DFT results

[DFT-r2SCAN] V_N–F complex near the SiO2/polar GaN interface, d = 1.3 Å into GaN, interface 1: Ga-polar GaN(0001)/SiO2 (remark: one site in one model; a metastable level in HSE06; the same calculation in HSE06 missed its lab check): transition level above valence band of GaN (+2/+1) = 1.54 eV
[DFT-HSE06] interstitial H near the interface of pseudomorphic Al0.5Ga0.5N on GaN(0001), 2.7 Å into the GaN from interface 1, the Ga face, (0001), of GaN against Al0.5Ga0.5N, bonded to 1 N at charge +1, bonded to 3 Ga at charge -1 (remark: one site in one model; one charge is only metastable; this method missed its lab check): transition level above valence band of GaN (+1/0) = 3.72 eV, transition level below conduction band of GaN (+1/0) = -0.51 eV, transition level above valence band of Al0.5Ga0.5N (+1/0) = 4.13 eV, transition level below conduction band of Al0.5Ga0.5N (+1/0) = 0.02 eV
[HISS] vacancy on the Ga site near the interface of Al2O3 and GaN (0001), d = 0.8 Å into GaN, interface 1: Ga-polar GaN(0001)/Al2O3 (remark: one site in one model; the defect moves or rebonds away from this site; includes a wider rearrangement of the stack; the same calculation in HSE06 missed its lab check): transition level above valence band of GaN (+4/+3) = 0.72 eV, transition level above valence band of GaN (+3/+2) = 1.89 eV, transition level above valence band of GaN (+2/-1) = 1.97 eV, transition level above valence band of GaN (+2/-2) = 2.01 eV
[HISS] V_Ga-H complex near the interface of coherently strained Al0.25Ga0.75N on GaN(0001), 4.2 Å into the Al0.25Ga0.75N from interface 1, the Ga face, (0001), of GaN against Al0.25Ga0.75N (remark: one site in one model; one charge is only metastable; the defect moves or rebonds away from this site; a broken-symmetry spin state; the same calculation in HSE06 missed its lab check): transition level above valence band of GaN (+2/+1) = -0.56 eV
[HISS] vacancy on the Ga site near the interface of HfO2 and GaN (0001), d = 6.1 Å from interface 1 into GaN, (0001) Ga-face of GaN abutting HfO2, NN: 4 N (remark: one site in one model; not converged with the cell's size; the same calculation in HSE06 missed its lab check): transition level above valence band of GaN (-1/-3) = 2.20 eV
[HISS] Si on N's site with added H near the interface of Si3N4 on the polar faces of GaN, d = 3.9 Å into GaN, interface 1: Ga-polar GaN(0001)/Si3N4 (remark: one site in one model; includes a wider rearrangement of the stack; its depth differs with its charge; the same calculation in HSE06 missed its lab check): transition level above valence band of GaN (+4/+3) = 1.96 eV, transition level above valence band of GaN (+3/+2) = 1.97 eV, transition level above valence band of GaN (+2/+1) = 2.76 eV, transition level above valence band of GaN (+1/0) = 2.96 eV
[DFT-r2SCAN] interstitial O near the interface of Al2SiO5 on GaN(0001), 3.1 Å into the amorphous Al2SiO5 from interface 2, the N face, (000-1), of GaN against Al2SiO5, bonded to 1 Al + 1 O at charge +1, bonded to 1 Al + 1 Si at charge -2 (remark: one site in one model; one charge is only metastable; the glass itself may hold the carrier; the same calculation in HSE06 missed its lab check): transition level above valence band of GaN (+1/0) = -0.36 eV